A copper-for-nickel substitution (16-fold site) in AuBe5-type Ni<sub>5</sub>U (1 in 20) was studied in PBEsol+SOC (remark: doubtful: the moment doesn't fit the electron count, so bands are partly filled on this k-mesh), where its total spin magnetic moment of the cell equals 0.597 μ_B, its maximum site-projected spin moment equals 0.327 μ_B and its largest single-atom μ<sub>orb</sub> (magnitude) equals 0.261 μ_B.